Simulation summary

| compound | space group | method | theoretical VBM–CBM gap [eV] |
|---|---|---|---|
| Pu2N2F7 | Cmmm | r²SCAN+rVV10 | 0.11 |
| Ca8Fe5W3O24 | P-1 | HSE | 0.27 |
| ordered CuIn0.5Al0.5SeS | P1 | GW (G₀W₀@r²SCAN) | 1.74 |
| Ag2CdGeTe4 | I-4 | GW (G₀W₀@r²SCAN) | 0.88 |